We ran r2SCAN on r2SCAN+rVV10 geometries on an N atom (in C2H6N; bonded to 2 C, and to 2 Ir of the surface) of the adsorbed product of the step Ti(NMe2)3* → Ti(NMe2)2* + NMe2* (earlier: Ti(NMe2)4 dissociates at its bond to NMe2) on clean (111) surface of iridium (surface concentration Γ = 0.98 nm⁻²) (remark: the product may have lower forms) and found that its Bader charge of N (ground state) is -1.00 e, its Bader charge of N (with the core hole, counting its charge) is -1.10 e and its adsorbate's gain of Bader electrons with the core hole (which overstates the charge transfer) is 0.79.
We ran r2SCAN on r2SCAN+rVV10 geometries on an N atom (in FN; bonded to F, and to Pt of the surface) of reacted NF3 (split into FN (on Pt) and 2 × F (on Pt)) on clean (111) surface of platinum (surface concentration Γ = 0.94 nm⁻²) (remark: other products may be lower) and found that its Bader charge of N (ground state) is 0.16 e, its Bader charge of N (with the core hole, counting its charge) is -0.20 e and its adsorbate's gain of Bader electrons with the core hole (which overstates the charge transfer) is 1.19.
We ran r2SCAN on r2SCAN+rVV10 geometries on an N atom (in a molecule with no bond to the surface; bonded to 2 N; accepting an H bond from O) of intact adsorbed benzotriazole on (101) surface of α-cristobalite SiO2 bearing 2.4 trimethylsiloxy and 2.4 OH groups per square nanometer (surface concentration Γ = 0.61 nm⁻²) (remark: one of several forms of this termination) and found that its Bader charge of N (ground state) is -0.12 e, its Bader charge of N (with the core hole, counting its charge) is -0.39 e and its adsorbate's gain of Bader electrons with the core hole (which overstates the charge transfer) is 0.10.
When an N atom (bonded to O and Co) of intact adsorbed Co(CO)3(NO) on HfO2(-111) (monoclinic, hydroxylated, 2.3 terminal OH nm⁻² + 2.3 bridging OH nm⁻²) (surface concentration Γ = 0.76 nm⁻²) is calculated with r2SCAN on r2SCAN+rVV10 geometries (remark: a bond of the surface opens), the Bader charge of N (ground state) is 0.07 e, the Bader charge of N (with the core hole, counting its charge) is -0.33 e and the adsorbate's gain of Bader electrons with the core hole (which overstates the charge transfer) is 0.25.
When an N atom (in C6H18N3Zr; bonded to 2 H and Zr; accepting an H bond from N) of the adsorbed product of the step N-Zr(NEtMe)3* + NH3 → N-Zr(NH2)(NEtMe)2* + HNEtMe (earlier: Zr(NEtMe)4 binds at N-H and loses NEtMe as HNEtMe) on β-Si3N4(0001) termination carrying 6.0 NH2 + 6.0 NH per nm² (surface concentration Γ = 0.67 nm⁻²) is calculated with r2SCAN on r2SCAN+rVV10 geometries (remark: the product may have lower forms), the Bader charge of N (ground state) is -1.42 e, the Bader charge of N (with the core hole, counting its charge) is -1.26 e and the adsorbate's gain of Bader electrons with the core hole (which overstates the charge transfer) is 0.17.
When a surface N atom (bonded to 3 Al, and to Zr of the adsorbate; 0.2 Å above the adsorbate-free surface's top heavy atom) beside reacted ZrCp(NMe2)3 (split into C9H17N2Zr (on Al and N) and C2H6N (on Al)) on bare AlN(10-10) surface (surface concentration Γ = 0.59 nm⁻²) is calculated with r2SCAN on r2SCAN+rVV10 geometries (remark: other products may be lower), the Bader charge of N (ground state) is -2.21 e and the Bader charge of N (with the core hole, counting its charge) is -1.69 e.